DFT results

* NaLaVO4 (I4mm, #107), spin polarization neglected: revPBE (remark: doubtful) density of electronic states g(E) within roughly 0.4 eV on either side of the Fermi level 0.470 states/eV per atom
* W2MoN3 (Imm2): PBEsol density of electronic states g(E) within roughly 0.4 eV on either side of the Fermi level 0.521 states/eV per atom
* Ti2TaCo6Al3 (Pmm2, #25), +0.5% (001) biaxial strain: optB86b-vdW density of electronic states g(E) within roughly 0.4 eV on either side of the Fermi level 0.753 states/eV per atom, spin polarization near the Fermi level -0.14 %, maximum atom-resolved spin moment 0.201 Bohr magnetons
* W2Mo5N7 (P-6m2, #187), -1.5% (0001) biaxial strain: PBE density of electronic states g(E) within roughly 0.4 eV on either side of the Fermi level 0.549 states/eV per atom, strain energy per atom 9.624 meV atom⁻¹, mean in-plane stress σ_∥ (positive = tensile) -9.992 GPa
* HfTi4S3Se7 (P3m1, #156), +2.4% (0001) biaxial strain: LDA density of electronic states g(E) within roughly 0.4 eV on either side of the Fermi level 0.286 states/eV per atom, strain energy per atom 9.993 meV atom⁻¹, mean in-plane stress σ_∥ (positive = tensile) 3.333 GPa
* Hf2Zr3MoN6 (Cm, #8): PBEsol density of electronic states g(E) within roughly 0.4 eV on either side of the Fermi level 0.361 states/eV per atom
* Pb3HfNb2O9 (Cmmm, #65), -3% (001) biaxial strain: r2SCAN density of electronic states g(E) within roughly 0.4 eV on either side of the Fermi level 0.291 states/eV per atom
* TiMo3Ge8 (Pm, #6): PBEsol density of electronic states g(E) within roughly 0.4 eV on either side of the Fermi level 0.365 states/eV per atom
* Sn2S2SeTe (P3m1, #156), -1.5% axial strain in the [0001] direction: PBE+D3(BJ) density of electronic states g(E) within roughly 0.4 eV on either side of the Fermi level 0.261 states/eV per atom, strain energy per atom 0.603 meV atom⁻¹, uniaxial tensile stress (negative in compression) -0.462 GPa
* NbVWS8 (Cm, #8), at p = 2 GPa: r²SCAN+D3(BJ) density of electronic states g(E) within roughly 0.4 eV on either side of the Fermi level 0.252 states/eV per atom
* Ti3VO8 (C2/m, #12), -0.75% (100) biaxial strain: PBEsol (remark: doubtful) density of electronic states g(E) within roughly 0.4 eV on either side of the Fermi level 0.285 states/eV per atom, spin polarization near the Fermi level 81.60 %
* Si6C5Ge (Cm, #8), applied [100]–[010] shear of +3%: PBE density of electronic states g(E) within roughly 0.4 eV on either side of the Fermi level 0.086 states/eV per atom, strain energy per atom 3.324 meV atom⁻¹, shear stress τ 2.914 GPa
* Ca3Zn4As4 (Immm, #71), at p = 5 GPa: PBE density of electronic states g(E) within roughly 0.4 eV on either side of the Fermi level 0.160 states/eV per atom
* TaNbC (P3m1, #156), +1.2% axial strain in the [1-100] direction: PBE density of electronic states g(E) within roughly 0.4 eV on either side of the Fermi level 0.380 states/eV per atom, strain energy per atom 2.091 meV atom⁻¹, uniaxial tensile stress (negative in compression) 3.940 GPa
* NbTaO4 (Pmn21, #31): r2SCAN density of electronic states g(E) within roughly 0.4 eV on either side of the Fermi level 0.415 states/eV per atom
* Mo10Ge3Si3 (Fmm2), -2.4% uniaxial strain along [100]: revTPSS density of electronic states g(E) within roughly 0.4 eV on either side of the Fermi level 0.655 states/eV per atom
* InB5N5P (P3m1, #156): r²SCAN+D3(BJ) density of electronic states g(E) within roughly 0.4 eV on either side of the Fermi level 0.265 states/eV per atom
* Pt5Se4 (P21/c), -4.5% biaxial strain in the (001) plane, other dimensions held: r2SCAN density of electronic states g(E) within roughly 0.4 eV on either side of the Fermi level 0.265 states/eV per atom, strain energy per atom 94.52 meV atom⁻¹, mean in-plane stress σ_∥ (positive = tensile) -20.09 GPa
* Mg4Ir10CoNiB4 (P4/m, #83): PBEsol density of electronic states g(E) within roughly 0.4 eV on either side of the Fermi level 0.606 states/eV per atom, spin polarization near the Fermi level -13.49 %, maximum atom-resolved spin moment 1.783 Bohr magnetons
* Pb5Ge7 (P3, #143): LDA density of electronic states g(E) within roughly 0.4 eV on either side of the Fermi level 0.298 states/eV per atom, G_VRH 26.69 GPa, Young's modulus E in the Hill approximation 68.08 GPa, elastic tensor component C11 86.02 GPa, elastic tensor component C12 34.55 GPa, elastic tensor component C13 27.39 GPa
* MoReS4 (Pmma, #51), -1.5% axial strain in the [010] direction: PBE+D3(BJ) density of electronic states g(E) within roughly 0.4 eV on either side of the Fermi level 0.389 states/eV per atom, strain energy per atom 1.993 meV atom⁻¹, uniaxial tensile stress (negative in compression) -2.574 GPa
* Pd2SeS3 (Pc, #7): TPSS density of electronic states g(E) within roughly 0.4 eV on either side of the Fermi level 0.169 states/eV per atom
* Nb3Mo3Co7 (R3m, #160), uniaxial ε_[0001] = +2%, ε_⊥ = 0: PBEsol density of electronic states g(E) within roughly 0.4 eV on either side of the Fermi level 1.206 states/eV per atom
* Ru3RhCo2Al6 (Cmmm, #65), +1.6% (001) biaxial strain: r2SCAN density of electronic states g(E) within roughly 0.4 eV on either side of the Fermi level 0.529 states/eV per atom, mean in-plane stress σ_∥ (positive = tensile) 6.410 GPa